First-principles data

Au2Ho2In [P4/mbm, No. 127] was studied in r2SCAN meta-GGA, where its wavelength at the reflectance minimum equals 490 nm and its reflectance at the dip equals 46 %.